crystal	symmetry	case	method	remark	result
Ge	Fd-3m	under a constant hydrostatic tension of 2 GPa, in tension along [111], other stresses relaxed, stress and strain counted from the hydrostatic state	DFT (r2SCAN)	-	dilatation at 1% applied strain in tension 0.8 %; dilatation at 2.5% applied strain in tension 2.0 %; dilatation at 5% applied strain in tension 4.1 %; dilatation at 7.5% applied strain in tension 6.3 %; dilatation at 10% applied strain in tension 8.6 %; dilatation at 12.5% applied strain in tension 10.9 %
GaN	P63mc	periodically ordered alloy containing 1 In_Ga per 4 Ga lattice sites, wurtzite, charge-neutral Ga3InN4 supercell, space group P3m1, In occupying entire (0001) planes, uniaxial tension along [0001], other stress components relaxed	DFT (r2SCAN)	-	dilatation at 1% applied strain in tension 0.6 %; dilatation at 2.5% applied strain in tension 1.5 %; dilatation at 5% applied strain in tension 3.1 %; dilatation at 7.5% applied strain in tension 4.8 %; dilatation at 10% applied strain in tension 6.7 %; dilatation at 12.5% applied strain in tension 8.9 %
InP	F-43m	periodically ordered alloy containing 1 S_P per 8 P lattice sites, neutral In8P7S supercell, space group F-43m, (111)[11-2] shear, all other stress components relaxed	DFT (r2SCAN)	-	volume strain ε_V under 21% applied shear strain -2.6 %; volume strain ε_V under 24.5% applied shear strain -3.3 %; volume strain ε_V under 28% applied shear strain -4.1 %; volume strain ε_V under 31.5% applied shear strain -5.0 %; volume strain ε_V under 35% applied shear strain -5.9 %; volume strain ε_V under 38.5% applied shear strain -7.0 %
Cu	Fm-3m	under a constant hydrostatic pressure of 4 GPa, in tension along [111], other stresses relaxed, stress and strain counted from the hydrostatic state	DFT (r2SCAN)	past the first instability in r2SCAN	dilatation at 22.5% applied strain in tension 14.9 %; dilatation at 25% applied strain in tension 16.8 %; dilatation at 27.5% applied strain in tension 18.8 %; dilatation at 30% applied strain in tension 20.6 %
SiC	P63mc	4H polytype, in compression along [0001], other stresses relaxed	DFT (r2SCAN)	past the first instability in r2SCAN	(V − V_0)/V_0 at 24% strain in compression -14.5 %; (V − V_0)/V_0 at 26% strain in compression -14.8 %; (V − V_0)/V_0 at 28% strain in compression -14.8 %; (V − V_0)/V_0 at 30% strain in compression -14.4 %
TaN	P-6m2	WC-type, [0001] tension under a constant hydrostatic tensile stress of 2 GPa, other stress components relaxed, stress and strain relative to the hydrostatic state	DFT (r2SCAN)	-	dilatation at 1% applied strain in tension 0.7 %; dilatation at 2.5% applied strain in tension 1.7 %; dilatation at 5% applied strain in tension 3.5 %; dilatation at 7.5% applied strain in tension 5.4 %; dilatation at 10% applied strain in tension 7.3 %; dilatation at 12.5% applied strain in tension 9.4 %
Al2O3	R-3c	corundum-type structure, in biaxial tension in (10-10), equal strains in the plane, free along its normal	DFT (r2SCAN)	-	relative volume change at 0.8% biaxial strain 1.1 %; relative volume change at 2% biaxial strain 2.9 %; relative volume change at 4% biaxial strain 6.0 %; relative volume change at 6% biaxial strain 9.1 %; relative volume change at 8% biaxial strain 12.4 %
Ru	Fm-3m	tensile loading in the [100] direction, uniaxial stress state	DFT (r2SCAN)	-	dilatation at 1% applied strain in tension 0.3 %; dilatation at 2.5% applied strain in tension 0.9 %; dilatation at 5% applied strain in tension 1.9 %
Si	Fd-3m	periodically ordered alloy containing 1 Se_Si per 16 Si lattice sites, neutral Si15Se supercell, space group F-43m, (111)[11-2] shear, all other stress components relaxed	DFT (r2SCAN)	-	volume strain ε_V under 1.4% applied shear strain 0.0 %; volume strain ε_V under 3.5% applied shear strain 0.0 %; volume strain ε_V under 7% applied shear strain -0.2 %; volume strain ε_V under 10.5% applied shear strain -0.4 %; volume strain ε_V under 14% applied shear strain -0.7 %; volume strain ε_V under 17.5% applied shear strain -1.1 %
HfO2	P21/c	baddeleyite structure, axes a < b < c, β = 100°, in uniaxial strain normal to (100), lateral lattice held	DFT (r2SCAN)	past the first instability in r2SCAN	dilatation at 12% applied strain in tension 12.0 %; dilatation at 12.4% applied strain in tension 12.4 %
Al	Fm-3m	(111)[11-2] shear at a constant hydrostatic pressure of 4 GPa, other stress components relaxed, stress and strain relative to the hydrostatic state	DFT (r2SCAN)	past the first instability in r2SCAN	volume strain ε_V under 17.5% applied shear strain 1.3 %; volume strain ε_V under 21% applied shear strain 1.6 %; volume strain ε_V under 24.5% applied shear strain 1.9 %
Rh	Fm-3m	in shear on (001) along [100], other stresses relaxed	DFT (r2SCAN)	-	volume strain ε_V under 1.4% applied shear strain 0.0 %; volume strain ε_V under 3.5% applied shear strain 0.1 %; volume strain ε_V under 7% applied shear strain 0.5 %; volume strain ε_V under 10.5% applied shear strain 1.1 %; volume strain ε_V under 12.2% applied shear strain 1.4 %; volume strain ε_V under 14% applied shear strain 1.8 %